Formula  Space group  Functional  Result
Cu2 Fe5 Li5 O12  #5  r²SCAN  net magnetic moment 0.12 μB per atom
Mn3 O8 Zn2  #186  HSE  calculated band gap 2.98 eV